DFT results

Crystal  Space group  Case  Functional  Remark  Electron band mass [m_e]
orthorhombic Sn2SiGeO8  Immm  -  PBEsol  -  0.22
monoclinic PtPdRb4C4  C2/m  -  PBE  doubtful  0.38
monoclinic Sb7AsS12  Pm  -  LDA  -  0.43
2H-stannic sulfide  P-3m1  -  LDA (VWN)  -  0.36
GaAlIn10Te12  -  atomically thin sheet  r²SCAN  -  0.23
orthorhombic SnMgGe2O4  Amm2  -  LDA  -  0.47
tetragonal TiHfSiGeO8  I-4m2  -  PBE  doubtful  5.00
orthorhombic AlGaInAs3  Imm2  -  PBEsol  -  0.04
trigonal Al2InP2As  P3m1  -  PBEsol  -  0.34
trigonal copper monoiodide (CuI)  P3m1  atomically thin sheet, N = 2 layers  PBE+D3(BJ)  -  0.30
triclinic GaInP2N4O2  P1  -  WC  -  0.51
YInHf2O7  C2  -  PBEsol  -  0.55
triclinic TaYBr7Cl  P1  -  PBE+D3(BJ)  doubtful  1.81
rhombohedral Au6AsPS6  R3  -  PBEsol  -  0.35
tetragonal Ba4HF3Cl4  I-42m  -  PBE  -  0.57
GeCrTe3  R-3  -  LDA  -  0.33
rhombohedral Al2Ga2InP5  R3m  -  PBEsol  doubtful  0.36
rhombohedral NbTaLiNaO6  R3  -  vdW-DF-cx  -  1.19
hexagonal boron nitride (BN)  P-6m2  -  LDA  -  0.85
WMoSe4  C2/m  -  r²SCAN+rVV10  doubtful  0.57
orthorhombic MgSnO2  Aem2  atomically thin sheet, N = 3 layers  GLLB-SC  -  0.54
Ga5P4As  Cm  -  WC  -  0.08
Cs2Y2Hg2Se3S3  Cm  -  PBEsol  -  0.25
orthorhombic AlGa2InSb4  Ima2  -  r²SCAN+rVV10  -  0.05
rhombohedral GaAlIn2O6  R3  -  PBE  -  0.21
orthorhombic Ge2SSe  Pmc21  atomically thin sheet, N = 2 layers  rev-vdW-DF2  doubtful  1.69
trigonal Cd8Se3STe4  P3m1  -  PBE  doubtful: the gap is so narrow that the bands may be inverted  0.05
Cs4Hg2TeS3  Pm  -  PBEsol  -  0.50
Sb3Ga3Se6TeS2  -  sheet  GLLB-SC  -  0.35
monoclinic AlInO3  Cm  -  LDA  -  0.26
monoclinic GaIn5Se5S  Cm  -  LDA  doubtful: the gap is so narrow that the bands may be inverted  0.06
Ag4WO4  I4/mmm  -  r²SCAN  -  0.33